TASK gives C on Si's site with added F near the interface of nitrided SiO2 on the polar faces of 4H-SiC (d = 0.7 Å into 4H-SiC, interface 1, 4H-SiC (0001) (Si face)/nitrided SiO$_2$) (remark: one site in one model; shallow levels aren't counted) an equilibrium charge state for E$_F$ = E$_{VBM}$ of 4H-SiC of 1 e and an equilibrium defect charge with E$_F$ aligned to the bottom of the conduction band of 4H-SiC of -1 e.